tetragonal MgHf4N5 (#87) was studied in DFT (r2SCAN), where its elastic stiffness constant C16 equals 20.6 GPa. Within DFT (r2SCAN), trigonal MnRh3In2 (#164) is found to have a magnitude of e²qQ/h at the In site of 14.8 MHz and a highest-frequency In NQR line of 2.46 MHz. orthorhombic SnB5O7F3 (#36) was studied in DFT (r2SCAN), where its hole effective mass along the c axis equals 1.7 m0, its effective hole mass parallel to a equals 3.2 m0 and its hole effective mass along b equals 3.5 m0. Within DFT (r2SCAN), orthorhombic Y4PtSn8 (#25) is found to have a g(EF) of 0.35 per eV per atom. Within r2SCAN+rVV10, CaLaO2I (P21/m) is found to have an E above hull of 68 meV per atom, an energy of cohesion of 5.82 eV atom⁻¹, a density of 4.68 g/cm3 and a ΔHf (incl. SOC) of -3.101 eV atom⁻¹. monoclinic Sr2CeCu2S5 (#12) was studied in DFT (r2SCAN), where its avg. Bader vol. (Sr) equals 18.8 Å3, its avg. Bader vol. (Ce) equals 18.0 Å3, its avg. Bader vol. (Cu) equals 13.2 Å3 and its avg. Bader vol. (S) equals 27.4 Å3. Within DFT (r2SCAN), orthorhombic CaSn5 (#71) is found to have a hyperbolic spectral bandwidth Δ(ħω) of 0.00 eV and a mean ε2 over 800–2500 nm (interband only, no Drude term) of 65. tetragonal Pd8Sn (#139) was studied in DFT (r2SCAN), where its ε2 at 3 eV excluding the intraband (Drude) term equals 9.7 and its ε2 at 5 eV excluding the intraband (Drude) term equals 5.5. ScNiPdGa (F-43m) was studied in DFT (r2SCAN), where its CIE L* equals 72, its color coordinate a* equals 4, its b* equals 4 and its chroma C* equals 6. tetragonal MgCoP (#129) was studied in DFT (r2SCAN), where its ωp equals 3.46 eV, its root-mean-square Fermi velocity equals 3.95 ×10⁵ m/s, its ρ0λ product equals 16.5 ×10⁻¹⁶ Ω m², its minimum plasma frequency equals 2.12 eV, its largest principal value of ωp equals 3.97 eV and its resistivity scaling figure of merit ρλ for the best axis equals 12.6 ×10⁻¹⁶ Ω m². Within r2SCAN+rVV10, tetragonal Fr4O5At (#79) is found to have a 2p orbital population per O atom (occupied states) of 5.1, a normalized first moment of the occupied O 2p projected density of states about the VBM of -1.76 eV, a 6p orbital population per At atom (occupied states) of 1.9 and a normalized first moment of the occupied At 6p projected density of states about the VBM of -4.90 eV. Within r2SCAN+U, Mn3V2O8 (Cmce) is found to have an elastic stiffness constant C44 of 46.4 GPa, an elastic stiffness constant C55 of 56.7 GPa and an elastic stiffness constant C66 of 46.4 GPa. Na2CuSnBr6 (R3) was studied in r2SCAN+rVV10, where its volume equals 28 Å^3/atom. Within DFT (r2SCAN), MnFeSn (Cmcm) is found to have a minimum iron–tin bond distance d_min of 2.57 Å and a minimum manganese–iron bond distance d_min of 2.74 Å. monoclinic Ba8Pt4Ag (#8) was studied in DFT (r2SCAN), where its silver electric field gradient (Vzz) equals -2.03 ×10²¹ V/m² and its EFG asymmetry parameter η at the Ag site equals 0.44. Within r2SCAN+U, monoclinic Y2NiPdO6 (#14) is found to have a volume of 11 Å^3/atom. Within DFT (r2SCAN), BaAu2As2 (P21/m) is found to have a heat of formation of -0.6 eV atom⁻¹. monoclinic K2NpGeSe4 (#10) was studied in hybrid DFT (HSE06), where its calculated bandgap energy equals 1.4 eV. orthorhombic Hf3PN6 (#36) was studied in DFT (r2SCAN), where its worst-axis ρ0λ equals 923 ×10⁻¹⁶ Ω m². monoclinic Sr2Au2Sb (#12) was studied in r2SCAN+rVV10, where its heat of formation equals -0.9 eV atom⁻¹. C26H28Cl2CuN4O8 (P-1) was studied in r2SCAN+rVV10 shifted to the HSE06 gap, where its static refractive index n(0) equals 1.72, its ε_inf equals 2.97, its optical constant n at 589 nm equals 1.75, its long-wavelength birefringence equals 0.240, its birefringence at a wavelength of 589 nm equals 0.264 and its Abbe number Vd equals 31. Within DFT (r2SCAN), cubic TiPdAuGa (#216) is found to have an average Bader charge of Ti of 1.53 e, an average Bader charge of Pd of -0.82 e, an average Bader charge of Au of -1.11 e and an average Bader charge of Ga of 0.40 e. Within r2SCAN shifted to the HSE06 gap, monoclinic SrSb2B4O12 (#15) is found to have a refractive index at 589 nm at 7° to the c axis of 1.67, a refractive index nb at 589 nm of 1.75 and a refractive index n for 589 nm light polarised nearly normal to the b–c plane of 1.76. Within DFT (r2SCAN), 99Ru Mössbauer spectroscopy of orthorhombic VRu (#51) is found to have a mean IS (vs. metallic Ru) of 0.09 mm/s.